Task: estimate the DFT-r2SCAN result for the 48 Zn atoms in amorphous Ga-Zn mixed oxide with a molar Ga-to-Zn ratio of 1:2 (defect-free, quenched sample 7) (remark: such values missed their lab check; a learned potential made the glass).
Answer: absolute zinc-67 quadrupolar coupling C_Q averaged over all zinc atoms 23.8 MHz and mean absolute ⁶⁷Zn quadrupolar coupling constant C_Q over the 45 sites coordinated by 4 O atoms 22.8 MHz

Task: estimate the r²SCAN with semicore states result for amorphous In-Ga-Zn-O (In:Ga:Zn = 5:1:3) (defect-free) (remark: such values missed their lab check; a learned potential made the glass).
Answer: maximum mean magnitude of the ⁶⁷Zn nuclear quadrupole coupling constant C_Q over 6 quenched samples 22.6 MHz, 1σ scatter of the mean quadrupole coupling constant magnitude C_Q of ⁶⁷Zn over 6 quenched samples 1.0 MHz, average magnitude of the ⁷¹Ga quadrupole coupling constant C_Q, mean of 6 quenched samples 16.2 MHz, mean size of the quadrupole coupling C_Q of ⁷¹Ga, lowest of 6 quenched samples 12.4 MHz, average magnitude of the ⁷¹Ga quadrupole coupling constant C_Q, maximum of 6 quenched samples 19.2 MHz and 1σ spread of the average magnitude of the ⁷¹Ga nuclear quadrupole coupling constant (C_Q) over 6 quenched structures 2.4 MHz

Task: estimate the HSE06 on r²SCAN geometries result for the 36 Zn atoms in amorphous In-Zn mixed oxide with a molar In-to-Zn ratio of 1:1 (defect-free, quenched sample 5) (remark: such values missed their lab check; a learned potential made the glass).
Answer: absolute zinc-67 quadrupolar coupling C_Q averaged over all zinc atoms 22.7 MHz, mean absolute ⁶⁷Zn quadrupolar coupling constant C_Q over the 29 sites coordinated by 4 O atoms 22.7 MHz and mean absolute ⁶⁷Zn quadrupolar coupling constant C_Q over the 6 sites coordinated by 5 O atoms 18.0 MHz

Q: What does HSE06 on r²SCAN geometries give for the 12 Zn atoms in amorphous In-Zn mixed oxide with a molar In-to-Zn ratio of 5:1 (defect-free, quenched sample 7) (remark: such values missed their lab check; a learned potential made the glass)?
A: The absolute zinc-67 quadrupolar coupling C_Q averaged over all zinc atoms is 21.7 MHz, the mean absolute ⁶⁷Zn quadrupolar coupling constant C_Q over the 8 sites coordinated by 4 O atoms is 22.2 MHz and the mean absolute ⁶⁷Zn quadrupolar coupling constant C_Q over the 4 sites coordinated by 5 O atoms is 20.8 MHz.

Q: What does HSE06 on r²SCAN geometries give for the 36 Zn atoms in amorphous In-Ga-Zn-O (In:Ga:Zn = 2:1:3) (defect-free, quenched sample 7) (remark: such values missed their lab check; a learned potential made the glass)?
A: The absolute zinc-67 quadrupolar coupling C_Q averaged over all zinc atoms is 22.6 MHz, the mean absolute ⁶⁷Zn quadrupolar coupling constant C_Q over the 30 sites coordinated by 4 O atoms is 22.7 MHz and the mean absolute ⁶⁷Zn quadrupolar coupling constant C_Q over the 5 sites coordinated by 5 O atoms is 16.5 MHz.

Task: estimate the LAK on r²SCAN geometries result for amorphous In-Ga-Zn-O (In:Ga:Zn = 3:1:1) (defect-free) (remark: such values missed their lab check; a learned potential made the glass).
Answer: maximum mean magnitude of the ⁶⁷Zn nuclear quadrupole coupling constant C_Q over 8 quenched samples 25.7 MHz, 1σ scatter of the mean quadrupole coupling constant magnitude C_Q of ⁶⁷Zn over 8 quenched samples 2.1 MHz, average magnitude of the ⁷¹Ga quadrupole coupling constant C_Q, mean of 8 quenched samples 17.0 MHz, mean size of the quadrupole coupling C_Q of ⁷¹Ga, lowest of 8 quenched samples 15.5 MHz, average magnitude of the ⁷¹Ga quadrupole coupling constant C_Q, maximum of 8 quenched samples 20.0 MHz and 1σ spread of the average magnitude of the ⁷¹Ga nuclear quadrupole coupling constant (C_Q) over 8 quenched structures 1.5 MHz

Task: estimate the HSE06 on r²SCAN geometries result for the 12 Zn atoms in amorphous In-Ga-Zn-O (In:Ga:Zn = 1:4:1) (defect-free, quenched sample 7) (remark: such values missed their lab check; a learned potential made the glass).
Answer: absolute zinc-67 quadrupolar coupling C_Q averaged over all zinc atoms 23.9 MHz, mean absolute ⁶⁷Zn quadrupolar coupling constant C_Q over the 7 sites coordinated by 4 O atoms 28.6 MHz and mean absolute ⁶⁷Zn quadrupolar coupling constant C_Q over the 5 sites coordinated by 5 O atoms 17.3 MHz